First-principles data

Within Boltzmann equation in r2SCAN, Ga4Cr2O9 (P-3c1) (temperature: 300) is found to have a mean relative phonon linewidth at 300 K (BTE, r2SCAN) of 1.44 % and a fraction of the phonon thermal conductivity carried by interband tunneling at 300 K (r2SCAN BTE) of 4.61 %.

Within Boltzmann equation in r2SCAN, Ca4ZnO5 (I4) is found to have a mean relative phonon linewidth at 300 K (BTE, r2SCAN) of 11.60 %.

Within Boltzmann equation in r2SCAN, RbSr(CO3)F (P-6m2) is found to have a mean relative phonon linewidth at 300 K (BTE, r2SCAN) of 15.22 %.

Within Boltzmann equation in r2SCAN+rVV10, TlSe-type thallium monosulfide is found to have a mean relative phonon linewidth at 300 K (BTE, r2SCAN) of 8.09 %.

LiAg3O4 (P-1) (temperature: 300) was studied in Boltzmann equation in r2SCAN, where its mean relative phonon linewidth at 300 K (BTE, r2SCAN) equals 3.51 % and its fraction of the phonon thermal conductivity carried by interband tunneling at 300 K (r2SCAN BTE) equals 5.02 %.

Within Boltzmann equation in r2SCAN, Sc2InO (P63/mmc) (temperature: 300, grain: 20) is found to have a mean relative phonon linewidth at 300 K (BTE, r2SCAN) of 0.74 % and a fraction of the phonon thermal conductivity carried by interband tunneling at 300 K (r2SCAN BTE) of 0.61 %.

NaSH (P21/m) was studied in Boltzmann equation in r2SCAN, where its mean relative phonon linewidth at 300 K (BTE, r2SCAN) equals 42.02 %.

Within Boltzmann equation in r2SCAN+rVV10, K2ZrTe3 (P21/c) is found to have a mean relative phonon linewidth at 300 K (BTE, r2SCAN) of 9.47 %.

Within Boltzmann equation in r2SCAN, LiYS2 (R-3m) (temperature: 300) is found to have a mean relative phonon linewidth at 300 K (BTE, r2SCAN) of 12.30 %.

Bi3SiS6 (Cmc21) was studied in Boltzmann equation in r2SCAN+rVV10, where its mean relative phonon linewidth at 300 K (BTE, r2SCAN) equals 9.67 %.

Ca5(PO4)3 (P63/m) was studied in Boltzmann equation in r2SCAN, where its mean relative phonon linewidth at 300 K (BTE, r2SCAN) equals 8.92 %.

Within Boltzmann equation in r2SCAN, hexagonal Fe3Sn (temperature: 300) is found to have a mean relative phonon linewidth at 300 K (BTE, r2SCAN) of 4.71 % and a fraction of the phonon thermal conductivity carried by interband tunneling at 300 K (r2SCAN BTE) of 13.27 %.

Y3GaS2 (C2/m) (temperature: 300) was studied in Boltzmann equation in r2SCAN, where its mean relative phonon linewidth at 300 K (BTE, r2SCAN) equals 0.80 %.

GdSbTe3 (Pnma) (temperature: 300) was studied in Boltzmann equation in r2SCAN+rVV10, where its mean relative phonon linewidth at 300 K (BTE, r2SCAN) equals 1.90 % and its fraction of the phonon thermal conductivity carried by interband tunneling at 300 K (r2SCAN BTE) equals 10.00 %.

YCuOSe (P4/nmm) was studied in Boltzmann equation in r2SCAN, where its mean relative phonon linewidth at 300 K (BTE, r2SCAN) equals 13.05 %.

CsK(BH4)2 (R-3m) was studied in Boltzmann equation in r2SCAN, where its mean relative phonon linewidth at 300 K (BTE, r2SCAN) equals 33.40 %.